Computed values

formula & symmetry & case & method & result \\
\hline
Sc$_{3}$SiS$_{2}$ & Immm & - & anisotropic Eliashberg theory in r2SCAN & superconducting transition temperature from anisotropic Eliashberg theory in r2SCAN, including any correction for spin-orbit coupling 0.0 K \\
NaBi$_{2}$NbO$_{6}$ & Pa$\bar{3}$ & gap: HSE06, wavelength: 193, period: 100, width: 30, height: 150 & Meep, on r2SCAN+U with the gap of HSE06 & WGP ER (λ = 193 nm) 43.7 dB; pass-axis transmittance of the wire grid at 193 nm 27 % \\
BaMg$_{4}$SnBi$_{2}$(10$\bar{1}$4) surface & R$\bar{3}$m & - & r2SCAN & surface energy per unit area 0.41 J m-2 \\
Ag$_{3}$Cr$_{7}$O$_{12}$ & P6$_{3}$/mcm & - & r2SCAN+U & shear modulus 57 GPa; Young's modulus E 153 GPa \\
Ni3Si & Pm-3m & (211) surface, no spin & r2SCAN & work function φ 4.79 eV \\
Cd4SbP3 & Pc & temperature: 600, bands: hse06, carriers: holes, doping: 19 & strained cells' stresses (r2SCAN+rVV10) & longitudinal elastic constant supplied to AMSET 101 GPa \\
TiV2O7 & P21/c & - & r2SCAN+U & V/N 17.6 Å³ per atom \\
ScAsS$_{3}$ & P2$_{1}$/m & - & r2SCAN & magnetic moment per atom 0.00 μ_B/atom \\